With PBEsol on HSE06 geometries, we obtain for a defect pair of a La-for-Hf substitution and a F-for-O substitution (LaHf–FO) in monoclinic HfO<sub>2</sub> (charge -1, spin 1/2, on the O site with 3 Hf at a mean 2.08 Å, about C1 symmetry, nucleus: Hf with 7 O at 2.05 to 2.23 Å, 3.54 Å from the atom with the most spin) (remark: hardly checked against measurements for such a metal; this charge is never the stable one; the orbital term is left out, and may be large; the isotropic part lacks core polarization) an isotropic ¹⁷⁷Hf hyperfine coupling a of 12.2 MHz and an axial ¹⁷⁷Hf hyperfine coupling b (A∥ = a + 2b) of -0.38 MHz.
With r²SCAN on HSE06 geometries, we obtain for a defect pair of a Sr-for-Hf substitution and a C-for-O substitution (SrHf–CO) in ordered Hf<sub>0.5</sub>Zr<sub>0.5</sub>O<sub>2</sub> (Pc, #7) (polar orthorhombic phase, Hf and Zr in alternate (001) planes, charge -1, spin 1/2, on the O site with 2 Hf and 1 Zr at a mean 2.11 Å, about C1 symmetry, nucleus: Hf with 7 O at 1.99 to 2.60 Å and 1 C at 2.17 Å, 2.17 Å from the atom with the most spin) (remark: the isotropic part lacks core polarization) an isotropic ¹⁷⁷Hf hyperfine coupling a of 3.97 MHz and an axial ¹⁷⁷Hf hyperfine coupling b (A∥ = a + 2b) of 3.34 MHz.